At the HSE03 level, a neutral Pb vacancy defect (Vac(Pb)) (site 4 of 5) in Pb5HfTi4O15 (Cm) (25-atom host supercell) (remark: doubtful: the moment doesn't fit the electron count, so bands are partly filled on this k-mesh) shows a theoretical widest gap near the Fermi level of 2.781 eV, a theoretical gap between filled and empty levels of 0.000 eV, a net spin moment of the cell of 1 μB and a largest spin moment on one atom of 0.131 μB.